r2SCAN-L gives the (11-20) surface of VCo2Si3 in R3m (7.5 Å film) (remark: doubtful: it includes the strain energy of another functional's geometry) a γ_surf of 2.10 J/m^2.